We ran r2SCAN on rhombohedral Sr<sub>3</sub>GaRhO<sub>6</sub> in R-3c and found that its m<sub>h</sub> (∥ ab) is 10 m₀ and its m<sub>h</sub>* along c is 1.5 m₀. When orthorhombic Sc<sub>2</sub>Mn<sub>3</sub>Ge in Ama2 is calculated with r2SCAN, the first-neighbor distance r(Mn–Mn) is 2.50 Å, the nearest-neighbour bond length d(Mn–Ge) is 2.59 Å and the nearest-neighbour bond length d(Sc–Ge) is 2.94 Å.